Computed values

monoclinic Na₃AlF₆, element: Na, temperature: 800, vacancies: 2 | PET-MAD, by classical dynamics | log10 of Na's tracer diffusion coefficient (or its upper limit) at 800 K with 2% of its sites empty, in dynamics under a universal potential -6.43 cm²/s | log10 of Na's ionic conductivity (or its upper limit) at 800 K with 2% of its sites empty, in dynamics under a universal potential -1.48 S/cm | activation energy of Na's diffusion with 2% of its sites empty, in dynamics under a universal potential 0.28 eV